Simulation summary

Crystal, Space group, Case, Method, "Nearest-neighbour distance dNN of Zn (neighbour: C), charge +4 [Å]", "Δr(Zn) from the lattice site, q = +4 [Å]", "Nearest-neighbour distance dNN of Zn (neighbour: Si), charge +2 [Å]", "Δr(Zn) from the lattice site, q = +2 [Å]", "Nearest-neighbour distance dNN of Zn (neighbour: Si), charge +1 [Å]", "Δr(Zn) from the lattice site, q = +1 [Å]"
3C-SiC, F-43m, Zn on C's site, DFT-HSE06, 2.13, 1.31, 2.21, 0.16, 2.21, 0.01